- ordered AlP0.6As0.4 [R3m, No. 160], -1% [0001] uniaxial strain: DFT (PBE) lowest zone-center optical phonon frequency (negative if imaginary) 59.92 cm-1
- As2In3P [P3m1, No. 156], P3m1 atomic arrangement with 17% mixed pairs: HSEsol (remark: doubtful: it includes the strain energy of another functional's geometry) total-energy difference E − E(ordered P63mc) -0.096 meV atom⁻¹
- ordered Hf0.75Zr0.25O2 [Pmm2, No. 25], (100)-plane biaxial strain: +1.5%: PET-OMAD-S+D3(BJ) (machine-learned potential) V/N 10.9 A^3/atom
- LaYGa2O6 [I-42m]: DFT (PBEsol) calculated band gap Eg 3.64 eV
- ferberite (FeWO4) [P2/c], no spin: LAK (remark: doubtful: it includes the strain energy of another functional's geometry) energy difference E − E(FM start) 1328 meV per Fe atom
- CaF2Na2O [P4/mmm, No. 123], -0.5% [001] uniaxial strain: HSE06@PBE calculated band gap Eg 3.76 eV
- CsCl-type CsI [Pm-3m], -3.6% biaxial strain in the (110) plane: SCAN strain energy 11.99 meV atom⁻¹, average in-plane stress (σxx + σyy)/2 (tensile > 0) -1.199 GPa
- IMgPZn [P3m1, No. 156]: DFT (PBE) (remark: without LO-TO splitting) highest optical phonon frequency at Γ 375 cm-1
- Ge2Se8SiZr [C2/m, No. 12]: DFT (LDA) V/N 21.9 A^3/atom
- PtSSe3V [P3m1, No. 156], (0001)-plane biaxial strain: -1.6%: PBE+D3(BJ) density of states within about 0.2 eV of the Fermi energy 0.372 states/eV per atom, spin polarization near EF 59.24 %, max. atomic spin moment ms 1.190 μB, strain energy 4.464 meV atom⁻¹, average in-plane stress (σxx + σyy)/2 (tensile > 0) -2.248 GPa
- ordered PtGe0.5Si0.5 [Pmc2_1, No. 26]: DFT (r2SCAN) longest center-to-vertex distance in the Pt coordination polyhedron 2.970 Å
- Cd2ISb [P-6m2, No. 187], at 0.5 GPa: DFT (PBE) V/N 30.9 A^3/atom